Calculated properties

When the (210) surface of Sr2FeMoO6 (Fm-3m) is calculated with r2SCAN, the vacuum work function is 3.3 eV.

When the Zr5Pd5Cu2Au8(001) surface (P2/c, no. 13) is calculated with r2SCAN, the vacuum work function is 4.6 eV.

We ran r2SCAN on the (0001) surface of Fe8Ga (P-3m1) and found that its vacuum work function is 4.5 eV.

We ran r2SCAN on the (110) surface of NbGa2Al (I-4m2) and found that its vacuum work function is 4.0 eV.

When the ScTa5C6(131) surface (C2/m, no. 12) is calculated with r2SCAN, the vacuum work function is 3.4 eV.

We ran r2SCAN on the Mn2Al2Si(112) surface (P4/nmm, no. 129) and found that its vacuum work function is 4.5 eV.

When the (100) surface of Ac2OsN3 (Immm) is calculated with r²SCAN+rVV10, the vacuum work function is 3.1 eV.

When the Sb7Te(10-14) surface (R-3m, no. 166) is calculated with r²SCAN+rVV10, the vacuum work function is 4.4 eV.